Calculated properties

According to DFT (PBEsol), FH3HgMg (space group Amm2, #38) has a unit-cell parameter a of 3.072 Å, a unit cell dimension b of 6.513 Å, a unit-cell parameter c of 7.130 Å, a ρ of 5.748 g/cm^3, a mean nearest-neighbour (NN) spacing of 1.895 Å and a shortest center-to-vertex distance in the H coordination polyhedron of 1.791 Å.
According to MACE-MPA-0 (machine-learned potential), rock-salt SnSb (space group Fm-3m) (+0.5% uniaxial strain along [001]) has a wavenumber of the lowest-lying optical phonon at the Brillouin zone centre (negative if imaginary) of 41.89 cm⁻¹.
According to rigid-ion Morse (force field), O4SiTi (space group Pmn2_1, #31) has a wavenumber of the lowest-lying optical phonon at the Brillouin zone centre (negative if imaginary) of -34.70 cm⁻¹.
According to DFT (PBE), the Ti-Ag-Al compound TiAgAl2 (space group P3m1, #156) (remark: doubtful) has an ωp ∥ c of 3.285 eV.
At the DFT (PBEsol) level, InAlP2 (space group P-4m2) (+1% uniaxial strain along [001]) shows an E_strained − E_unstrained of 0.427 meV/atom and a uniaxial stress (+ tensile, − compressive) of 0.678 GPa.
According to DFT (PBEsol), cesium rubidium tungsten nitride (CsRbW4N12) (space group F-43m, #216) (at the lattice parameters of CsRbW4O12) has a mean nearest-neighbour (NN) spacing of 2.095 Å and a mean N-site bond distance (CN = 2) of 1.959 Å.
According to PBE0@PBE, O4PdSe (space group C2/c, #15) has a calculated band-gap energy of 3.90 eV.
At the DFT (PBE) level, HfGe2SiO8 (space group P3) shows a hole conductivity effective mass (directional harmonic mean) of 2.762 mₑ.
At the rigid-ion Morse (force field) level, karrooite (MgO5Ti2) (space group Cmcm, #63) (+2% equibiaxial strain in (100)) shows an E_strained − E_unstrained of 5.816 meV/atom and a direction-averaged in-plane stress σip (positive for tension) of 3.911 GPa.
At the HSE06 hybrid DFT level, Li2MnN2 (space group P-3m1) shows a highest spin moment of any atom of 2.803 Bohr magnetons.
According to DFT (PBEsol), LaYO3 (space group P21/m) has an E_f of -3.58 eV atom⁻¹.
According to PET-OMat-S (machine-learned potential), the Cr-Mo-Al compound CrMoAl8 (space group C2/m, #12) (remark: without LO-TO splitting) has an ω_max(Γ) of 367 cm⁻¹.